Computed values

Q: What does PBEsol give for Fe2Pd4SeS3 (Cm)?
A: The density is 8.358 g cm⁻³, the nearest-neighbor distance averaged over all atoms is 2.255 angstrom, the a-axis lattice constant is 11.52 angstrom, the unit-cell edge length b is 4.952 angstrom, the c-axis length is 5.688 angstrom and the conventional-cell β is 119.3 deg.

Task: estimate the PBEsol result for a (0001) film of Mg4IrCu2 (about 14 Å thick (on the ordered crystal's own axes), with Al for the outermost Mg).
Answer: nearest-neighbor distance averaged over all atoms 2.551 angstrom, vertical height h between the lowest and highest atoms 11.81 angstrom and minimum distance d_min from a substitution site to any atom in the rest of the slab 2.435 angstrom

Q: What does HSE06 give for the MnCo5 (101) surface (P4/mmm) (4.7 Å film) (remark: doubtful: it includes the strain energy of another functional's geometry)?
A: The surface energy is 1.6 J m⁻².

Q: What does r2SCAN+D3(BJ) give for the Ag2GeS2Te (010) surface (Imm2) (11.9 Å film)?
A: The IP is 5.1 eV.

Q: What does r2SCAN+SOC give for the (001) surface of TaAsTe (Immm) (6.4 Å film) (remark: doubtful: it includes the strain energy of another functional's geometry)?
A: The surface energy is 1.1 J m⁻².

Task: estimate the optB86b-vdW result for an As substitutional on Te (As_Te) (next to 2 Cd and 2 Hg) in Cd4HgS3Te2 (Cm) (1 in 6) (remark: doubtful: it includes the strain energy of another functional's geometry).
Answer: energy of substitution 1.0 eV

Q: What does PBEsol give for Cr2MoCo5 (Cmmm) (remark: doubtful: the cell and its end members may not have kept one structure)?
A: The ΔH_mix relative to Cr3Co5 (Cmmm) and Mo3Co5 (Cmmm) is 29.32 meV per atom.

Task: estimate the WC result for the scandium monoantimonide (11-20) surface (P6_3/mmc) (8.2 Å film).
Answer: calculated band-gap energy 0.0 eV